We ran r2SCAN+U on CuV6O15 (P-1) and found that its Cu-3d N(E_F) per eV per Cu atom is 2.25, its V-3d N(E_F) per eV per V atom is 0.26 and its O-2p N(E_F) per eV per O atom is 0.044.
We ran HSE06 on K2FeSe2 (Ibam) and found that its computed minimum direct energy gap is 1.87 eV.
When Sb-121 Moessbauer spectrometry of AlMoSbO6 (P-31c) is calculated with r2SCAN, the isomer shift (IS) at the Sb site relative to InSb is 7.38 mm/s, the quadrupole coupling eQV_zz at the Sb site is -1.73 mm/s and the principal EFG component V_zz at the Sb site is 3.95 ×10²¹ V/m².
We ran r2SCAN+U on NiCoCrO4 (P4_1) and found that its m_n* parallel to the (001) plane is 1.6 mₑ and its electron effective mass along [001] is 3.1 mₑ.